First-principles data

Task: estimate the r2SCAN+rVV10 result for the reaction C2H4(g) → C2H4* (addition to dangling bonds; one C atom bonds to each site) at the two atoms of one dimer (bare Ge and bare Ge) on 2×1-reconstructed Ge(001), otherwise Cl-terminated (2.56 nm² supercell) (remark: this method missed its lab check on barriers).
Answer: activation barrier relative to the adsorbed state 0.30 eV, relative energy of the transition state (zero = separated reactants) -0.81 eV and reverse activation energy 0.94 eV

Task: estimate the ωB97M-V/C-PCM//B3LYP-D4 result for the wet-etch step in which aqueous Cl⁻ breaks the In-O bond of the In₂O₃ cluster model In(OH)₂(H₂O)-OIn(OH)₂(H₂O) (microsolvated by 3 extra waters, 1 mol/L etchant, metal binds the entering ligand first) (remark: this method missed its lab check; a structure keeps a stray imaginary mode; includes the metal's uptake of water; the metal may hold too few waters; forms with a further bridge, which can be much lower, were left out).
Answer: product-complex free energy at 25 °C, referenced to the free reactants -55.9 kJ mol⁻¹

Q: What does LAK on r2SCAN geometries give for an In atom (neighbours O at 2.04, 2.11 and 2.11 Å; nearest metal Zn at 2.97 Å; 1.75 Å from the defect) with the most spin in its sphere at an O vacancy holding one H (charge 0; as H on metal; the missing O was bonded to 2 In and 2 Zn; nearest metals In at 1.7 Å, In at 2.1 Å, Zn at 2.5 Å, Zn at 2.7 Å and Zn at 2.9 Å) in amorphous In-Ga-Zn oxide (In:Ga:Zn = 5:1:6) (remark: not checked against measurements; a learned potential made the glass; it may ionize in a larger cell; the isotropic part lacks core polarization; this form is never the stable one in HSE06)?
A: The ¹¹⁵In isotropic hyperfine coupling constant is 4528 MHz, the principal ¹¹⁵In hyperfine coupling constant of least magnitude is 4422 MHz, the principal value of A(¹¹⁵In) with the second-largest magnitude is 4425 MHz and the ¹¹⁵In hyperfine coupling tensor principal component (largest in magnitude) is 4737 MHz.

Q: What does PBEsol on HSE06 geometries give for the Hf_Al–Zr_Al center in α-Al₂O₃ (space group R3̄c) (charge -1, spin 1/2, about C1 symmetry, nucleus: Al with 6 O at 1.74 to 2.06 Å, 3.33 Å from the atom with the most spin, mean of 2 alike)?
A: The ²⁷Al quadrupolar coupling constant is -9.71 MHz and the site spin magnetisation (Voronoi-cell integration) is 0.003 electrons.

Q: What does r2SCAN on r2SCAN+rVV10 geometries give for a C atom (bonded to 3 H and Ga; one of 3 alike) of intact adsorbed GaMe3 on a-Si₂N₂O carrying 1.7 NH₂, 3.4 OH and 3.4 NH groups per square nanometre (θ = 0.85 nm⁻²) (remark: one small patch, and a learned potential made the glass; the surface is metastable, as it has a lower form)?
A: The Bader charge on C in the ground state is -0.42 e, the Bader charge on core-ionised C, counting the hole's positive charge is -1.22 e, the Bader electron gain ΔN of the adsorbate in response to core ionization (overestimates the transferred charge) is 0.09 and the max–min spread in initial-state C 1s chemical shifts among like atoms is 0.15 eV.

Q: What does r2SCAN+rVV10 give for hydroxylated (001)-oriented monoclinic ZrO₂ with 7.5 bridging OH nm⁻², plus 7.5 adsorbed HF nm⁻² (1.07 nm² supercell) (remark: a rebuilt layer, which a real surface needn't reach)?
A: The mean atoms-in-molecules (AIM) charge by Bader partitioning for added F with Zr coordination number 1 is -0.77 e and the mean bonded F-Zr interatomic distance, added F attached to 1 Zr is 2.058 Å.

Q: What does G0W0@ωB97X-D3(BJ)//ωB97X-D3(BJ) give for gaseous Rh(NMe2)3 (name: tris(dimethylamido)rhodium) (remark: not checked against measurements)?
A: The binding energy of occupied level 1, counted from the highest, with levels of like energy grouped is 6.9 eV, the binding energy of occupied level 2, counted from the highest, with levels of like energy grouped is 7.3 eV, the binding energy of occupied level 3, counted from the highest, with levels of like energy grouped is 8.0 eV, the binding energy of occupied level 4, counted from the highest, with levels of like energy grouped is 8.8 eV, the binding energy of occupied level 5, counted from the highest, with levels of like energy grouped is 12.2 eV and the binding energy of occupied level 6, counted from the highest, with levels of like energy grouped is 12.2 eV.

Q: What does DD-PBE0 on HSE06 geometries give for the B_Ga–P_N center in GaN (charge +1, spin 1/2, about Cs symmetry, nucleus: Ga with 4 N at 1.95 to 2.09 Å, 3.1 Å from the atom with the most spin) (remark: this charge is never the stable one; the isotropic part lacks core polarization)?
A: The gallium-69 contact hyperfine constant is -25.6 MHz and the ⁶⁹Ga anisotropic hyperfine parameter b (A∥ = a + 2b) is 1.91 MHz.

Task: estimate the HSE06 on r2SCAN geometries result for an O atom (bonded to 4 Zn at 1.94 to 2.08 Å) in amorphous Ga-Zn-O with Ga:Zn = 1:2 (undefected host, quenched structure no. 3) (remark: such values missed their lab check; a learned potential made the glass).
Answer: ¹⁷O C_Q 2.61 MHz

Q: What does RPBE at r2SCAN's lattice give for Oᵢ in MgO (defect with full tetrahedral symmetry, q = -2)?
A: The ⟨d(O–Mg)⟩ over 4 Mg neighbors of the defect O is 1.836 Å.

Q: What does r²SCAN give for a freestanding 1.23 nm thick membrane with (112̄0) surface orientation, made of trigonal Al₃Cu₂ (space group P3̄m1) (conduction along [0001] at 300 K, 6 atomic planes thick) (remark: not checked against measurements)?
A: The conductance per unit width in the ballistic limit is 8.00 G₀/nm, the Sharvin conductance per unit cross section G_Sh/A is 0.504 ×10¹⁵ S/m², the ballistic conductance per unit area normalised by its bulk value is 0.949 and the conductivity relative to bulk at the same constant relaxation time is 0.791.

Task: estimate the optB88-vdW result for hexagonal BN (space group P6₃/mmc) (hexagonal layered structure stretched along [101̄0], all other stress components relaxed).
Answer: Cauchy stress at 1% tensile strain 8.17 GPa, Cauchy stress at 2.5% tensile strain 19.9 GPa, Cauchy stress at 5% tensile strain 37.8 GPa, Cauchy stress at 7.5% tensile strain 53.3 GPa, Cauchy stress at 10% tensile strain 66.7 GPa and Cauchy stress at 12.5% tensile strain 76.4 GPa

Q: What does HSE06 give for a Zr atom (bonded to 6 O at 1.99 to 2.79 Å and 1 Cl at 2.50 Å; bonded to the added Cl; 1.5 Å into the orthorhombic Hf0.5Zr0.5O2 from the interface) at an O vacancy with added Cl (charge +1; 0.1 Å into the amorphous SiO2 from the interface) in a stack of o-Hf₀.₅Zr₀.₅O₂(100) on a-SiO₂ (remark: one small model of the interface; the alloy is an ordered stand-in)?
A: The ground-state IAO charge of Zr is 1.56 e.

Task: estimate the LAK on r2SCAN geometries result for an O atom (bonded to 4 In; 3.75 Å from the defect) at interstitial H (charge -1; as a hydroxyl; nearest metals In at 2.5 Å, In at 2.7 Å, In at 2.8 Å, In at 3.2 Å and In at 3.3 Å) in a-In–Ga–Zn–O with cation ratio In:Ga:Zn = 4:1:1 (remark: such values missed their lab check; a learned potential made the glass; metals trap two of the electrons, and in HSE06 such forms are almost never as stable as charge +1; includes a lasting rearrangement of the glass).
Answer: ¹⁷O C_Q 1.24 MHz

Q: What does r2SCAN + Landauer transport give for Mo on the Sc site at the Σ5 (310)[001] symmetric tilt grain boundary of L1_2 Al₃Sc (with 1.89 solute atoms per square nanometre) (remark: this method missed its lab check on pure metals' clean boundaries; may not be converged)?
A: The segregation-induced change in GB specific resistance is 0.2 fΩ m², the Sharvin-corrected specific resistance is 1.99 fΩ m², the mean electron reflectivity is 53.5 % and the ballistic Landauer conductance per unit area is 0.2689 ×10¹⁵ S/m².

Task: estimate the HSE06+D3(BJ)//r2SCAN+rVV10 result for a cluster of 6 Au atoms on a single layer of 1T-SnS₂ (no chemical reaction with the support) (remark: the same calculation in r2SCAN+rVV10 missed its lab check).
Answer: energy change on going from the flat-lying to the heaped or upright form 0.12 eV

Q: What does r²SCAN give for an O atom (bonded to 1 In and 3 Zn; 2.88 Å from the defect) at an O vacancy holding one H (charge -1; as H on metal; the missing O was bonded to 1 Ga and 2 Zn; nearest metals Zn at 1.4 Å, Ga at 1.8 Å, Zn at 2.0 Å, Zn at 3.4 Å and In at 3.6 Å) in a-In–Ga–Zn–O with cation ratio In:Ga:Zn = 1:1:4 (remark: not checked against measurements; a learned potential made the glass; it may ionize in a larger cell; metals trap two of the electrons, and in HSE06 such forms are almost never as stable as charge +1; without the cell's charged background, about 0.2 eV higher per unit of positive charge; with the core hole its sign may differ)?
A: The initial-state ΔBE(O 1s) vs. the O mean in the defect-free film is -0.38 eV and the O 1s binding energy shift in the initial-state approximation, relative to the same atom without the defect is -0.08 eV.

Q: What does r2SCAN+rVV10 give for the band of the twist of NH2 bonded to Hf and Si (mixed with the wag of NH2 bonded to Hf and Si; 2 modes per cell) at the reacting site after the step N-H* + HfCl4 → N-HfCl3* + HCl on β-Si₃N₄(0001) with surface densities of 6.0 nm⁻² for NH₂ and 6.0 nm⁻² for NH (1.5 nm² surface cell) (remark: the product may have lower forms)?
A: The share of the assigned vibration in the band is 67 %.

Q: What does HSE06 give for a Si dangling bond with two Si back bonds and one O back bond near the Si(001)/HfO₂ interface after S addition (0.5 Å into the silicon from its upper (001) interface with HfO₂ (interface 1)) (remark: one site in one model; a lower structure may be missing; the passivant also bonds to other atoms; the defect moves or rebonds away from this site; this method missed its lab check)?
A: The ε(+1/-1) − E_VBM, Si is 0.29 eV.

Task: estimate the PBEsol on HSE06 geometries result for the Bi_Si–Te_Si center in Si (0 charge state, S = 1/2, near-C3v symmetry) (remark: probably depends on the cell's size).
Answer: net unpaired spin on all bismuth atoms combined 0.01 electrons, net unpaired spin on all silicon atoms combined 0.96 electrons and net unpaired spin on all tellurium atoms combined 0.03 electrons

Task: estimate the r2SCAN on PBEsol geometries result for a-Nb₃Al (melt-and-quench method) (remark: not fully relaxed; a learned potential made the glass).
Answer: electronic density of states at the Fermi energy 0.79 states/(eV atom) and energy above the Pm-3n crystal 0.205 eV/atom

Q: What does r2SCAN+rVV10 give for a vacuum-separated Hf₀.₅Zr₀.₅O₂ (100) slab containing 8 cation planes and constructed from the tetragonal structure (space group P42/nmc) (3 HF adsorbed on each side of the slab per 37 Å² cell, Hf and Zr on alternating planes, indexed to a 3.6 × 3.6 × 5.2 Å bulk cell) (remark: not checked against measurements; it may have no barrier to the lower form; sensitive to the arrangement of H; only metastable)?
A: The average bond distance in metal layer 1 counting from the face with the higher vacuum energy is 2.074 Å, the average bond distance in metal layer 2 counting from the face with the higher vacuum energy is 2.152 Å, the average bond distance in metal layer 3 counting from the face with the higher vacuum energy is 2.158 Å, the average bond distance in metal layer 4 counting from the face with the higher vacuum energy is 2.148 Å, the average bond distance in metal layer 5 counting from the face with the higher vacuum energy is 2.130 Å and the average bond distance in metal layer 6 counting from the face with the higher vacuum energy is 2.123 Å.

Q: What does r2SCAN+rVV10 give for zinc blende BeO with Zn on 25% of the cation sites (stress-free, one quasi-random Be36Zn12O48 cell) (remark: not checked against measurements)?
A: The lattice constant a is 3.981 Å.

Q: What does r²SCAN give for P trapped at a vacancy of Al in TiAl3 (space group I4/mmm) (the lowest of the inequivalent Al sites) (remark: not checked against measurements)?
A: The log₁₀(N_vac/N_host) for a trapped P fraction of 0.5 at T = 100 °C is -60.8, the log₁₀(N_vac/N_host) for a trapped P fraction of 0.5 at T = 400 °C is -34.0 and the log₁₀(N_vac/N_host) for a trapped P fraction of 0.5 at T = 800 °C is -21.6.

Task: estimate the RPBE on r2SCAN geometries result for Y interstitial in a-Ru₅₀Ti₅₀ (relaxation started from the biggest holes in the network, averaged over sites) (remark: not checked against measurements; a learned potential made the glass; the glass settled further at some sites).
Answer: insertion energy relative to bulk Y 0.24 eV and dissolution energy at the saddle point of the lowest-barrier hop, relative to bulk Y 1.86 eV

Task: estimate the harmonic transition-state theory on RPBE//rev-vdW-DF2 result for the reaction Ir(C2H4)2(acac)* → Ir(C2H4)(acac)* + C2H4* on Ir(211) precovered with 2.2 B per nm² (1.82 nm² cell, acac: acetylacetonate) (remark: DFT didn't follow the whole path; may be too fast, as any rise to the separated fragments isn't counted).
Answer: log10 of the reactive uptake coefficient per gas-surface collision at T = 300 °C -4.3

Task: estimate the rev-vdW-DF2 result for an interstitial F impurity in the subsurface of Mo(321) (stepped) (F coverage 10.8 atoms/nm² (6 per cell), most weakly bound atom at its most stable subsurface site within 2.15 Å of the surface, the rest staying adsorbed) (remark: this method missed its lab check on pure metals).
Answer: energy referenced to fluorine adsorbed on the surface 4.73 eV

Q: What does B3LYP-D4/C-PCM give for the first intermediate in the aqueous cleavage of the Si-Ge bond of Si(GeH3)2(OH)-GeH3 (a cluster model of SiGe) by F⁻ with NH4⁺ (3 further explicit waters, etchant at 1 mol/L, its parts already together, associative path; at this point: adduct)?
A: The interatomic distance r(Si-Ge) for the bond to the departing group is 2.409 Å, the new Si–F bond length is 1.813 Å and the ∠(new ligand–central atom–leaving group) is 91 °.

Task: estimate the LDA on r2SCAN+rVV10 geometries result for a short-circuited ZrB₂(0001)/Hf₀.₅Zr₀.₅O₂(001)/ZrB₂(0001) capacitor with a polar Pca2_1 film and Zr-terminated electrodes (monodomain ordered-alloy ferroelectric 8 cation layers thick, AlB₂-type ZrB₂ constrained to its in-plane lattice, abrupt interfaces, polarization with respect to Fm-3m fluorite) (remark: the same calculation in r2SCAN+rVV10 missed its lab check; includes any change in the interface's bonding).
Answer: electron barrier with polarization pointing away from the electrode minus that with it pointing toward the electrode 0.60 eV

Q: What does RPBE give for Sn interface diffusion at the Cu(111) ∥ α-quartz SiO₂(0001) CSL interface (O-terminated) (coincidence-site match of 4:1 surface cells, θ = 0°, SiO₂ strain 2.8%, 2.8%) (remark: the same calculation in r2SCAN missed its lab check; an idealized interface)?
A: The E_m of the substitutional Sn–Cu vacancy pair along [1̄01] is 1.18 eV, the E_m of the substitutional Sn–Cu vacancy pair along [12̄1] is 1.18 eV, the diffusion barrier of the Sn interstitial or interstitialcy along [1̄01] is 1.21 eV and the diffusion barrier of the Sn interstitial or interstitialcy along [12̄1] is 1.21 eV.

Q: What does HSE06 give for the N_O–N_O center in zircon-type O₄SiZr (charge -1, spin 1/2, about C1 symmetry, nucleus: N with 1 Si at 1.71 Å and 2 Zr at 2.16 to 2.26 Å, part of the defect and with the most spin) (remark: this charge is never the stable one)?
A: The atomic p spin population ρ_p (PAW sphere) is 0.493 electrons.

Q: What does r2SCAN+rVV10 on r2SCAN geometries give for Co interstitial in a-Sc₂O₃ (average of the lowest-energy sites of the cells) (remark: not checked against measurements; a learned potential made the glass)?
A: The (3+/2+) triple donor level above the valence band is 1.33 eV, the (2+/+) double donor level above the valence band is 2.39 eV, the (+/0) donor level above the valence band is 3.33 eV and the (0/-) acceptor level above the valence band is 3.86 eV.